DFT results

DFT (PBE) gives monoclinic CuCr$_2$O$_7$ (space group C2/c) a V/N of 17 A^3/atom. r2SCAN meta-GGA gives orthorhombic KPdCl$_3$ (space group Pnma) a magnetic moment of 0.0 Bohr magnetons per atom. r2SCAN meta-GGA predicts that BaCa3 (space group P63/mmc) has a V/N of 49 A^3/atom. r2SCAN meta-GGA predicts that LaBiTe (space group Pnma) has a magnetic moment of 0.0 Bohr magnetons per atom. r2SCAN meta-GGA predicts that hexagonal Zr$_6$SnBAs (space group P$\bar{6}$) has a V/N of 20 A^3/atom. r2SCAN meta-GGA predicts that rhombohedral TlMg(CO$_3$)$_2$ (space group R$\bar{3}$) has a maximum local moment m$_{max}$ of 0.23 μB, a magnetization of 0.00 T and an energy advantage of parallel spin alignment over the best alternative arrangement of -16 meV per magnetic atom. r2SCAN+U gives CoFe2TcO6 (space group R32) a V/N of 10 A^3/atom. r2SCAN+U predicts that monoclinic CrTiO$_3$ (space group Cc) (remark: the magnetic order is undecided) has a maximum local moment m$_{max}$ of 2.37 μB, a magnetization of 0.46 T and an energy advantage of parallel spin alignment over the best alternative arrangement of -39 meV per magnetic atom.